First-principles data

Calculations on a (001) film of Zr3NbBi (about 11 Å thick (on the ordered crystal's own axes)) with PBEsol yield a density of states within about 0.2 eV of the Fermi level of 1.301 states/eV per atom. With r2SCAN, we obtain for orthorhombic Ti12CO3N2 in Cmm2 (remark: doubtful: the cell and its end members may not have kept one structure) an energy of mixing from Ti6C2N and Ti6O2N in the P42/mnm structure of -12.36 meV/atom. With HSE06, we obtain for gallium-site zinc (Zn_Ga) in monoclinic In2GaAlS6 in C2/c (1-in-4 replacement) (remark: doubtful: the run may have ended in a false, metastable or unconverged electronic or spin state) a theoretical widest gap near the Fermi level of 2.256 eV and a theoretical gap between filled and empty levels of 0.000 eV. Calculations on an atomically thin sheet of monoclinic TiMoReS6 in Cm (2 layers thick) with HSE06+D3(BJ) yield a density of states within about 0.2 eV of the Fermi level of 0.108 states/eV per atom. Calculations on Br substituting for C in 3C-SiC in F-43m (6.25% Br) with r2SCAN yield a lattice constant a of 4.424 Å, a mean distance from the doped site to its 4 nearest neighbours of 2.465 Å and a change in volume per atom of 4.718 %. Calculations on triclinic Os4Sb4TeS3 in P1 with r2SCAN yield a hole mass (harmonic mean over directions) of 0.814 m_e and an energy of mixing from OsSbTe and OsSbS in the P21/c structure of 50.37 meV/atom. Calculations on Si substituting for O (site 4 of 4) in monoclinic LaTaO4 in P21/c (1 in 16) with HLE16 yield a theoretical widest gap near the Fermi level of 1.937 eV and a theoretical gap between filled and empty levels of 0.060 eV. With PBEsol+DMFT, we obtain for hexagonal TaNbIrAl3 in P63mc a theoretical band gap of 0.0 eV.